Within RPBE//rev-vdW-DF2, dissociation of adsorbed SiH₃Cl into SiH₃* and Cl* on the Co/Si-terminated (100) surface of CoSi at a Cl precoverage of 8.5 nm⁻² (surface cell area 1.17 nm²) (remark: the saddle has no imaginary mode on a rigid slab; the layer rearranges into a higher form than its reference, and a lower one may exist) is found to have an energy of the transition state relative to the gas-phase reactant of 4.83 eV.
the reaction Ir(C2H4)2(acac)* → Ir(C2H4)(acac)* + C2H4* on Ir(211) precovered with 7.7 NH per nm² (1.82 nm² cell, acac: acetylacetonate) was studied in RPBE//rev-vdW-DF2 (remark: the barrier may be far too high, as the path may not begin at the reactant's lowest pose; any barrier to entering the layer is left out), where its energy of the transition state relative to the gas-phase reactant equals 1.16 eV.
Within r2SCAN+rVV10//rev-vdW-DF2, Cl transfer to the surface (SiCl₂* → SiCl* + Cl*) on the Si-terminated Mo₃Si(110) slab with a preadsorbed C layer of 8.9 atoms nm⁻² (surface cell area 1.35 nm²) (remark: the same calculation in rev-vdW-DF2 missed its lab check on clean surfaces' barriers; the saddle has no imaginary mode on a rigid slab; the surface itself rearranges; may include a further rebuilding of the surface; any barrier to entering the layer is left out) is found to have an energy of the transition state relative to the gas-phase reactant of -1.64 eV.
the surface reaction HCHO_ads → HCO_ads + H_ads on Mo(110) with 6.2 × 10¹⁴ cm⁻² of preadsorbed Br (surface cell area 1.12 nm²) was studied in RPBE//rev-vdW-DF2 (remark: any barrier to entering the layer is left out), where its energy of the transition state relative to the gas-phase reactant equals -0.43 eV.